DFT results

Y3Au4As4 (Immm)
functional: HSE06 hybrid DFT
formation energy: -0.7 eV per atom

Mg4ZnTe5 (R-3m)
functional: DFT (PBEsol)
formation energy: -0.7 eV per atom